Computed values

Task: estimate the r2SCAN result for an oxygen divacancy (V<sub>O</sub>–V<sub>O</sub>) in magnesium monoxide (Fm-3m) (charge 0) (remark: leaves out electrons in basins with no nucleus).
Answer: q<sub>Bader</sub>(Mg) averaged over 2 atoms 1.5 Å from the defect center 1.58 e, q<sub>Bader</sub>(Mg) averaged over 4 atoms 2.6 Å from the defect center 1.63 e, Bader charge of one O atom 2.6 Å from the defect center -1.70 e, q<sub>Bader</sub>(O) averaged over 4 atoms 3.3 Å from the defect center -1.68 e, q<sub>Bader</sub>(Mg) averaged over 4 atoms 3.3 Å from the defect center 1.63 e and q<sub>Bader</sub>(O) averaged over 3 atoms 3.9 Å from the defect center -1.68 e